Formula  Space group  Case  Method  Remark  Defect formation energy of dissolved Ta, chemical potentials fixed by bulk Ta and bulk Ti [eV]
titanium monocarbide  Fm-3m  tantalum substitutional on titanium (Ta_Ti)  PBEsol on r2SCAN geometries  not checked against measurements  -0.09